At the DFT-r2SCAN level, ordered Ta0.25Nb0.75O2F (space group Pmm2) shows an enthalpy of formation of -3.15 eV per atom.
According to PET-OMat-S (machine-learned potential), Mg2PtPd3 (space group Cmmm) has an enthalpy of formation of -0.59 eV per atom.
According to r2SCAN+D3(BJ), a sheet of Zr2SeTe3 (space group P-3m1) (1 layer) has an enthalpy of formation of -1.08 eV per atom.
At the DFT-PBEsol level, Ta2CrFe3 (space group R-3m) shows an enthalpy of formation of -0.22 eV per atom.
At the SevenNet-l3i5 (machine-learned potential) level, Ba2Ag (space group P-3m1) shows an enthalpy of formation of -0.21 eV per atom.
At the DFT-r2SCAN level, VSe (space group Pnma) shows an enthalpy of formation of -0.68 eV per atom.
According to MACE-MPA-0 (machine-learned potential), Co3CuSn6 (space group P3m1) has an enthalpy of formation of -0.03 eV per atom.
At the vdW-DF-cx level, ordered PtTe0.875Se0.125 (space group R3m) (remark: doubtful: it includes the strain energy of another functional's geometry) shows an enthalpy of formation of -0.15 eV per atom.